[DD-RSH-CAM] rhombohedral Sb2Te3 (R-3m), interstitial K: nearest-neighbour K–Te distance, charge state +1 = 3.15 angstrom
[HSE06] ZnTe (F-43m), interstitial K (remark: the guest may have taken a host atom's site; this charge state isn't settled): nearest-neighbour K–Te distance, charge state -1 = 3.00 angstrom